* N-adsorbed Nb(110) (θ = 9.8 N/nm², initially adsorbate-free surface), 0.92 nm² cell: r²SCAN+rVV10 (remark: a rebuilt layer, which a real surface needn't reach; from a provisional projection) mean nitrogen–niobium ICOHP for added nitrogen that is 6-fold coordinated by niobium and sits over 0.6 Å below at least one of those atoms -3.46 eV, mean nitrogen–niobium bond order from ICOBI for added nitrogen that is 6-fold coordinated by niobium and sits over 0.6 Å below at least one of those atoms 0.47